Simulation summary

When the reaction O-H* + O-SiHMe(OEt)* → (O)2SiHMe* + EtOH (later ligand exchange; following O-H* + SiHMe(OEt)2 → O-SiHMe(OEt)* + EtOH; the grafted Si is bonded to one O of the surface) on amorphous SiO2 with 4.1 OH per nm² (1.45 nm² cell) is calculated with r²SCAN+rVV10 (remark: one patch of a glass that a learned potential made; the reference surface relaxed to a lower form), the post-reaction bond distance R(Si-O) of the newly formed bond is 1.67 Å and the post-reaction bond distance R(H-O) of the newly formed bond is 0.97 Å.